Computed values

CrAgNa₂Cl₆ (P2₁/c, #14) was studied in r2SCAN+U, where its formation enthalpy equals -1.5 eV/atom.